DFT results

| formula | system | theory | remark | result |
|---|---|---|---|---|
| N dangling bond (backed by two Ga and one Al) near the interface of Si3N4 on the polar faces of Al0.25Ga0.75N | 1.0 Å into the Al0.25Ga0.75N from interface 2, the N face, (000-1), of Al0.25Ga0.75N against Si3N4, total charge 0, reaction: N-H + H′2 → N-H′ + HH′ | HISS | one path at one site in one model; an end point may not be fully relaxed; the path dips below its end; not checked against measurements | reaction energy (final less initial state) 0.00 eV |
| bare Cu(111) | reaction Si2Cl6 → Si2Cl5* + Cl* at a full inhibitor layer of butanethiol (bound by BuSH → C4H9S* + ½ H2; 6.1 per nm²), 1.48 nm² cell | rev-vdW-DF2//r2SCAN+rVV10 | not checked against measurements; a surface atom is drawn up, over an unknown barrier; from a constrained structure, not a true saddle; its electronic state is in doubt | transition-state energy (relative to the separated reactants) 4.75 eV; activation barrier (from the adsorbed state) 5.10 eV; shift of the transition-state energy by the inhibitor (inhibited less uninhibited surface, each at its best site) 4.49 eV |